a-InGaZnO4 model prepared by cooling at 270 K/ps, Ga atom (neighbours O at 1.84, 1.85 and 1.87 Å; H at 1.65 Å; nearest metal Zn at 3.17 Å; 1.65 Å from the defect) at an O vacancy holding two H (charge +2; as one H on metal and a hydroxyl; the missing O was bonded to 1 In, 1 Ga and 2 Zn; nearest metals Ga at 1.8 Å, In at 2.1 Å, Zn at 2.4 Å, Zn at 2.5 Å and In at 3.5 Å) / r2SCAN ΔSCF (remark: not checked against measurements; a learned potential made the glass; without the cell's charged background, about 0.2 eV higher per unit of positive charge) / Ga 2p binding energy relative to the average for gallium in the defect-free film: 0.58 eV